{"compound": "amorphous SiO2 with 4.1 OH per nm²", "system": "MoO2Br2 adsorbed on a full inhibitor layer of (dimethylamino)trimethylsilane (bound by SiMe3(NMe2) + H* → SiC3H9* + C2H7N; 2.8 per nm²), 1.45 nm² cell, gas at 10 Pa", "method": "transition-state theory on HSE06-D3(BJ)//r2SCAN+rVV10", "remark": "not checked against measurements; one patch of a glass that a learned potential made; the slab has a lower form; with estimated vibrations", "log10 of the equilibrium site occupancy (fraction of sites) by the intact molecule at 400 °C, neglecting reactions": -9.2}